{"compound": "orthorhombic AgNCO", "space_group": "Cmcm", "system": "biaxial ε∥ = +2%, (100) plane", "method": "LDA", "remark": "doubtful: it relaxed to a cell whose proportions differ from the given one's by over 8%", "volume [Å³ per atom]": 13}
{"compound": "orthorhombic LiInMn2Sn2", "space_group": "Imma", "method": "r2SCAN", "remark": "doubtful: two programs disagree under PBEsol", "net moment [μB per atom]": 1.3}
{"compound": "Ba2Au", "space_group": "R-3m", "method": "r2SCAN", "remark": "doubtful: two programs disagree under PBEsol", "energy of formation [eV per atom]": -0.6}
{"compound": "orthorhombic TaVGa2", "space_group": "Amm2", "method": "PBEsol", "bulk modulus [GPa]": 167}